Computed values

Crystal  System  Theory  ¹³C Fermi contact term a [MHz]  b(¹³C) (where A∥ = a + 2b) [MHz]  Voronoi atomic spin population ρ [electrons]
diamond (carbon)  V_C center, charge +1, spin 1/2, about C2v symmetry, nucleus: C with 4 C at 1.53 to 1.55 Å, 2.42 Å from the atom with the most spin, mean of 2 alike  PBEsol on HSE06 geometries  21.7  3.76  0.028